Simulation summary

We ran r²SCAN+D3(BJ) on a nanosheet of WCu2P2Cl2 [Fmm2, No. 42] (1-layer-thick film) (remark: doubtful) and found that its CBM depth below vacuum is 3.67 eV. When a sheet of Sc2Ge2S5 is calculated with DFT-PBEsol, the CBM depth below vacuum is 5.09 eV. When the (100) surface of GeSc2Te4 [I-4m2, No. 119] (slab thickness = 8.7 Å) is calculated with DFT-HSE06, the CBM depth below vacuum is 3.82 eV. When the point defect Se_S (next to 1 Mo and 2 W) in a sheet of MoWS4 (1 in every 24 substituted) is calculated with DFT-PBE (remark: doubtful), the CBM depth below vacuum is 3.81 eV. We ran PBE+D3(BJ) on the (110) surface of AgLiTe [F-43m, No. 216] (slab thickness = 6.9 Å) and found that its CBM depth below vacuum is 3.53 eV. We ran SCAN on a sheet of SnPbSe2 (remark: doubtful) and found that its CBM depth below vacuum is 3.02 eV. When a sheet of MoO2 is calculated with optB88-vdW, the CBM depth below vacuum is 6.28 eV. We ran DFT (LDA) on a sheet of HfPtS2Se2 [Pm] (2 layers) (remark: doubtful) and found that its CBM depth below vacuum is 5.04 eV. We ran DFT-PBEsol on a nanosheet of GeSb2Te4 and found that its CBM depth below vacuum is 4.01 eV. When the (11-20) surface of Cd2AsCl [P3m1, No. 156] (slab thickness = 8.8 Å) is calculated with DFT-PBE, the CBM depth below vacuum is 4.41 eV. We ran DFT-PBEsol on the (010) surface of GaInS2Te [Imm2, No. 44] (slab thickness = 15.0 Å) and found that its CBM depth below vacuum is 3.45 eV. We ran DFT-r2SCAN on the (100) surface of Cd2SSe [Pmn21] (4.2 Å film) and found that its CBM depth below vacuum is 3.71 eV. In the lab, AlAs (zincblende, F-43m) shows an electron affinity of 3.5 eV (298 K). When the (110) surface of zinc-blende AlAs [F-43m] (4.1 Å film) is calculated with DFT-PBEsol, the CBM depth below vacuum is 3.77 eV. When a sheet of Bi4O4Cl3Br [Amm2] (2 layers) is calculated with optB88-vdW (remark: doubtful), the CBM depth below vacuum is 5.44 eV. We ran DFT-PBEsol on the (001) surface of α-Sn [Fd-3m] (10.0 Å film, hydrogen-capped) and found that its CBM depth below vacuum is 4.45 eV. Experiment gives BN (cubic, F-43m) an electron affinity of -0.3 eV. We ran HSE06@PBE on a nanosheet of BN [Fmm2, No. 42] (1-layer-thick film) and found that its CBM depth below vacuum is 0.98 eV. When the (11-20) surface of SnPbSSe [R3m, No. 160] (slab thickness = 4.3 Å) is calculated with DFT-PBE, the CBM depth below vacuum is 3.32 eV. When the (010) surface of AlInB2Sb4 [Cm, No. 8] (slab thickness = 8.1 Å) is calculated with PBE+D3(BJ), the CBM depth below vacuum is 4.27 eV. When the (11-20) surface of HgMgS2 [R3m, No. 160] (slab thickness = 8.3 Å) is calculated with PW91, the CBM depth below vacuum is 4.46 eV. When a (11-20) surface slab of KO3Br (≈12 Å thick, O → S substitution at the outermost O sites) is calculated with DFT-PBEsol, the CBM depth below vacuum is 3.30 eV. When a nanosheet of CrPS4 [C2/m, No. 12] (2 layers thick) is calculated with rev-vdW-DF2, the CBM depth below vacuum is 5.25 eV. We ran r²SCAN+rVV10 on a nanosheet of 2H-WTe2 (1-layer-thick film) and found that its CBM depth below vacuum is 3.70 eV. When the (110) surface of AgBa2Sb [Fm-3m, No. 225] (slab thickness = 11.6 Å) is calculated with DFT-PBEsol, the CBM depth below vacuum is 2.69 eV. We ran DFT-PBEsol on the (010) surface of GeSiO4 [P2_1/c, No. 14] (slab thickness = 10.9 Å) and found that its CBM depth below vacuum is 5.67 eV. When the (11-20) surface of LiYS2 [R-3m] (3.9 Å film) is calculated with HSE06@PBE, the CBM depth below vacuum is 2.16 eV. Experiment gives CdTe (F-43m) an electron affinity of 4.4 eV (approximate value). When the (110) surface of cubic CdTe (slab thickness = 11.7 Å) is calculated with DFT-HSE06, the CBM depth below vacuum is 3.80 eV. We ran DFT-r2SCAN on the point defect S_I in a sheet of ZnI2 (1 in every 24 substituted) and found that its CBM depth below vacuum is 5.55 eV. We ran DFT-PBE on the (001) surface of wolframite-type MgWO4 [P2/c] (10.0 Å film) and found that its CBM depth below vacuum is 4.16 eV. When a nanosheet of TiHfS4 [P2/m, No. 10] (1-layer-thick film) is calculated with HSEsol, the CBM depth below vacuum is 5.45 eV. When the (11-20) surface of GaLiAsI [R3m, No. 160] (slab thickness = 6.2 Å) is calculated with DFT-r2SCAN, the CBM depth below vacuum is 4.10 eV. When the (010) surface of alpha-HGaO2 (slab thickness = 7.4 Å) is calculated with HSE06@PBE, the CBM depth below vacuum is 3.71 eV. When a sheet of AgNO2 [Imm2] (3 layers) is calculated with HSE06@PBE, the CBM depth below vacuum is 5.39 eV.